First-principles data

Crystal & Case & Theory & Remark & C_Q(⁶⁷Zn) [MHz] & η$_{Q}$ \\
\hline
non-crystalline InGaZnO$_{4}$ formed by cooling at 270 kelvin per picosecond & Zn atom (bonded to 4 O at 1.88 to 2.13 Å), pristine, quenched model 4 & DFT-r2SCAN & such values missed their lab check; a learned potential made the glass & -24.4 & 0.66 \\